DFT results

* the gas-phase ligand exchange TaHCl4 + BH3 → TaH2Cl3 + BH2Cl: ωB97X-D3(BJ) length of the new tantalum–hydrogen bond in the first reaction product 1.74 Å, Mayer bond order of the first product's new tantalum–hydrogen bond 0.98, q_Ta (Hirshfeld, product 1) 0.57 e
* the gas-phase ligand exchange TaH3F2 + BH3 → TaH4F + BH2F: ωB97X-D3(BJ) length of the new tantalum–hydrogen bond in the first reaction product 1.76 Å, Mayer bond order of the first product's new tantalum–hydrogen bond 0.97, q_Ta (Hirshfeld, product 1) 0.68 e, new B–F bond length in the second product 1.32 Å, Mayer bond order (MBO) of the newly formed B–F bond in the second product 1.21, q(B) (Hirshfeld, second product) 0.26 e